With r²SCAN, we obtain for the (133̄) surface of monoclinic Cr₂MoNd₃B₁₂ [C2/m] an E_surf of 2.22 J m-2.
With r²SCAN, we obtain for orthorhombic Co₄YLu [Immm] a ΔEf of -0.12 eV/atom.
With r2SCAN+U+rVV10, we obtain for calcite-type VBO3 [R-3c] a bulk modulus B0 of 210 GPa.
With r²SCAN, we obtain for orthorhombic LuNdF₆ [Pmc2₁] a ΔEf of -4.42 eV/atom.
With r2SCAN+rVV10, we obtain for the (111̄) surface of monoclinic niobium(IV) oxide (NbO₂) [P2₁/c] an E_surf of 1.37 J m-2.
Calculations on monoclinic BPON₂ [Cc] with r²SCAN yield a shear modulus G of 151 GPa and a modulus of elasticity of 355 GPa.
With r²SCAN, we obtain for the (0001) surface of rhombohedral Li₃BO [R3̄m] a workfunction of 2.43 eV.
Calculations on tetragonal Cu₅LiCs₂Se₆ [P4₂/nnm] with PBEsol yield a ΔEf of -0.54 eV/atom.